First-principles data

Crystal; Space group; Case; Method; Remark; Result
elementary step MoO2(C2H5)F* + H* → MoO2F* + C2H6* on Mo(110); -; -; r²SCAN+rVV10//rev-vdW-DF2; this method puts whole depositions too far uphill; reaction energy (each species adsorbed separately) 0.36 eV
HfO2 (polar orthorhombic Pca2₁) doped with Y on 6.25% of the cation sublattice and charge-balanced by vacancies on 1.56% of O sites; -; (111) film, -1% biaxial strain, one Hf30Y2O63 SQS; r²SCAN+rVV10; -; "mean Bader charge of Y 2.23 e; mean Bader charge of Hf 2.72 e; mean Bader charge of O -1.37 e"
the gas-phase dissociative ionization e⁻ + W(CO)4 → W(CO)3⁺ + CO + 2 e⁻; -; -; ωB97M-V//ωB97X-D3(BJ); "not checked against measurements; far from the other functionals"; thermochemical threshold energy at 0 K 9.57 eV
RuBr⁺ formation from gas-phase RuOBr (e⁻ + RuOBr → RuBr⁺ + O + 2e⁻); -; -; B2GP-PLYP-D3(BJ)//ωB97X-D3(BJ); "not checked against measurements; a ground state's spin is unsure"; thermochemical threshold energy at 0 K 12.91 eV
Ru; Fm-3m; Ca on Ru's site at the intrinsic stacking fault on (111); r²SCAN (VASP); -; relaxation volume (far from the fault) 10.6 Å³
interstitial H near the interface of SiO2 on the polar faces of GaN; -; N-face (000-1) GaN/SiO2 interface 2, 4.8 Å on the GaN side, bonded to 1 N in charge state +1, to 3 Ga in charge state -1; r2SCAN meta-GGA; "one site in one model; one charge is only metastable; the same calculation in HSE06 missed its lab check"; transition level above valence band of GaN (+1/0) 3.10 eV
amorphous Al2O3 with 7.2 OH per 100 Å² of surface; -; "reaction [C4H9O3P]H* + MoCl5 → [C4H9O3P]MoCl4* + HCl at a full inhibitor layer of butylphosphonic acid (bound by BuPO3H2 + OH* → PC4H10O3* + H2O; 5.4 per nm²), 1.11 nm² supercell, gas pressure 10 Pa"; transition-state theory on rev-vdW-DF2//r²SCAN+rVV10; "not checked against measurements; a chelated product may be lower; from a constrained structure, not a true saddle; one patch of a glass that a learned potential made; the reference layer relaxed to a lower form; the slab has a lower form; the true top may be higher; with estimated vibrations"; "log10 of the net rate per site in s⁻¹, ignoring competing reactions (250 °C) -14.8; log10 of the net rate per site in s⁻¹, ignoring competing reactions (400 °C) -12.0; log10 of the net rate per site in s⁻¹, ignoring competing reactions (550 °C) -10.2"
amorphous ternary oxide containing indium and gallium in a mole ratio of 3 to 1; -; "O atom (bonded to 3 In and 1 Ga; 2.73 Å from the defect) at an O vacancy holding one H (charge -1; as H on metal; the missing O was bonded to 3 In and 1 Ga; nearest metals In at 2.1 Å, Ga at 2.2 Å, In at 2.5 Å, In at 2.7 Å and In at 3.7 Å)"; r2SCAN meta-GGA; "not checked against measurements; a learned potential made the glass; it may ionize in a larger cell; metals trap two of the electrons, and in HSE06 such forms are almost never as stable as charge +1; without the cell's charged background, about 0.2 eV higher per unit of positive charge; with the core hole its sign may differ"; "initial-state O 1s binding-energy shift (relative to its element's mean in the defect-free film) -0.17 eV; initial-state O 1s binding-energy shift (relative to the same atom without the defect) -0.45 eV"
CH3CHCH3 adsorbed on the Co/Si-terminated CoSi(100) surface; -; -; rev-vdW-DF2; this method missed its lab check; formation energy (against CH4(g) and H2(g)) 1.31 eV
SnPd2Li; Fm-3m; no grain boundaries, completely diffuse surface scattering, orientation average; r²SCAN+SOC + a Boltzmann size-effect model; "not checked against measurements; its bulk resistivity comes from a calculation that missed its lab check; the phonons aren't converged; the lattice has imaginary phonons at 295 K in one or more functionals"; "square-wire resistivity at 295 K (5 nm wide) 26.5 μΩ cm; square-wire resistivity at 295 K (10 nm wide) 18.0 μΩ cm; square-wire resistivity at 295 K (20 nm wide) 13.6 μΩ cm; square-wire resistivity at 295 K (50 nm wide) 10.9 μΩ cm"
a-In-Ga-Zn-O (In:Ga:Zn = 1:4:1) containing an O_i defect; -; charge 0, as a peroxide ion, with O bonded to Ga at 1.95 Å, Ga at 2.09 Å, and O bonded to Ga at 1.92 Å, Ga at 1.96 Å; r2SCAN meta-GGA; a learned potential made the glass; "O-O bond length 1.497 Å; highest harmonic wavenumber of the defect's atoms, with the host held 895 cm-1; mean Bader charge of that O -0.73 e"
gas-phase reaction SiCl(OiPr)3 → Si(OiPr)3 + Cl; -; -; PBE0-D3(BJ); -; "bond dissociation enthalpy at 298 K 496.2 kJ/mol; reaction entropy at 298 K and 1 bar 150 J/(mol K)"
W(110) at a terrace loading of 3.5 Cl/nm²; -; etch step *WCl3 + *Cl → WCl4(g) (the W is an adatom, and takes Cl from the terrace), periodic surface cell, 1.13 nm² in area; r²SCAN+rVV10; "not checked against measurements; a structure isn't fully relaxed; the open-shell product is less sure"; desorption energy of the gaseous product 5.54 eV
reaction Ru(CH3NC(CH3)NCH2)(Me-amd)(CO)2* → Ru(Me-amd)(CO)2* + CH3NC(CH3)NCH2* on Al-terminated RuAl(100); -; Me-amd: N,N'-dimethylacetamidinate; rev-vdW-DF2; this method missed its lab check; activation barrier from the adsorbed reactant 0.13 eV
elementary step *RhCl → *Rh + *Cl on Rh(211); -; -; rev-vdW-DF2; -; "Rh-Cl distance in the transition state (breaking bond) 2.63 Å; magnitude of the transition state's imaginary frequency (rigid slab) 82 cm-1; net Bader charge on the adsorbate in the transition state -0.32 e; zero-point correction to the forward barrier -0.01 eV"
an isolated pair of neutral He and V atoms; -; lowest electronic state found, spin-unrestricted; scalar-relativistic PBE0; unlike r2SCAN's; "net number of unpaired spins (0.2 Å apart) 1; net number of unpaired spins (0.6 Å apart) 1"
isolated slab with 4 metal-atom layers built from bulk ferroelectric Pca21 ZrO2 in the (011) orientation; -; polar direction c, 38 Å² surface cell with 1 H⁺ attached to the negative face and 1 OH⁻ to the positive face; PBEsol on r²SCAN+rVV10 geometries; not checked against measurements; "surface energy (mean of both faces, relative to the crystal and free H2O at 0 K) 0.95 J/m²; energy relative to the bulk monoclinic (P21/c) phase and free H2O at 0 K 614.4 meV per cation; energy of the crystal that it was cut from relative to the bulk monoclinic (P21/c) phase 52.3 meV per cation"
a-InGaZnO4 obtained at a quenching rate of 3 K ps⁻¹; -; "In atom (bonded to 5 O; 3.97 Å from the defect) at an O vacancy (charge +2; the missing O was bonded to 1 In, 1 Ga and 1 Zn; nearest metals Ga at 2.2 Å, In at 2.3 Å, Zn at 2.3 Å, Zn at 2.7 Å and Zn at 3.2 Å)"; LAK on r²SCAN geometries; "such values missed their lab check, which had only other elements; a learned potential made the glass"; quadrupole coupling C_Q of ¹¹⁵In -155 MHz
reaction Ru(cyclo[CCHCHCHCHCH])(chd)* → Ru(chd)* + cyclo[CCHCHCHCHCH]* on Ru/Si-terminated CsCl-type RuSi(110); -; chd: 1,3-cyclohexadiene; harmonic transition-state theory on r²SCAN+rVV10//rev-vdW-DF2; the same calculation in rev-vdW-DF2 missed its lab check on barriers; "log10 of the forward rate constant in s⁻¹ (200 °C) 3.4; log10 of the forward rate constant in s⁻¹ (300 °C) 5.1; log10 of the forward rate constant in s⁻¹ (400 °C) 6.3; log10 of the backward rate constant in s⁻¹ (300 °C, per site at unit coverages) 5.8"
bilayer of GaSe-type Ga2SSe (Se-Ga-Ga-S from the bottom) on H-MoTe2 with its upper layer shifted 5/12 of the cell's long diagonal from AbA AbbA stacking; -; sites lettered from the bottom, anions in capitals, strained to a common lattice, AbA BccB is at 1/3; r²SCAN+rVV10; not checked against measurements; "energy relative to AbA BccB stacking 9.04 meV per unit cell; interlayer spacing between the facing atomic planes 3.514 Å; electrostatic potential step (vacuum above minus below) -183.5 mV"
SiO adsorbed on the Ir(111) surface; -; -; detailed balance with unit sticking on rev-vdW-DF2; this method missed its lab check on binding energies; "log10 of the desorption rate constant in s⁻¹ (200 °C) -14.7; log10 of the desorption rate constant in s⁻¹ (300 °C) -9.4; log10 of the desorption rate constant in s⁻¹ (400 °C) -5.7"
OsAl; Pm-3m; stoichiometric crystal; r²SCAN + transition-state theory with r²SCAN vibrations; "this method missed its lab check on diffusion in compounds; uses lower magnetic states in which it wasn't relaxed; a lower path may exist"; "Arrhenius activation energy at 300 °C of the net-transport (not tracer) diffusivity of whole formula units 5.25 eV; log10 of the net-transport (not tracer) diffusivity of whole formula units in cm²/s at 100 °C -69.0; log10 of the net-transport (not tracer) diffusivity of whole formula units in cm²/s at 300 °C -44.3; log10 of the net-transport (not tracer) diffusivity of whole formula units in cm²/s at 400 °C -37.4; prefactor of the net-transport (not tracer) diffusivity of whole formula units 80 cm²/s; activation volume of the net-transport (not tracer) diffusivity of whole formula units 1.35 atomic volumes"
InMe3 adsorbed on fluorinated anatase TiO2(101), with 5.2 terminal F and 5.2 bridging F per nm²; -; not dissociated, surface concentration 0.86E14 cm-2; r²SCAN+rVV10; "not checked against measurements; the gap nearly closes, so it's sensitive to the cell and method; at best metastable, as a reacted form is lower in r2SCAN+rVV10"; adsorption energy (negative if bound) -0.80 eV
HfZrO4 (hafnium zirconate); Pc; N_O–C_O pair, polar orthorhombic phase, Hf and Zr in alternate (001) planes, charge +3, on the O site with 2 Hf at 2.04 to 2.13 Å and 1 Zr at 2.17 Å and the O site with 2 Hf at 2.13 to 2.25 Å and 2 Zr at 2.13 to 2.26 Å, atom: Hf with 5 O at 2.05 to 2.14 Å, 1 N at 2.22 Å and 1 C at 2.32 Å, 2.2 Å from the defect; HSE06 ΔSCF on r²SCAN geometries; "such values missed their lab check, which had only other elements; the frozen core may make Hf's shifts 10 to 20% too large"; core-level Hf 4f binding-energy shift (relative to the perfect crystal) 0.09 eV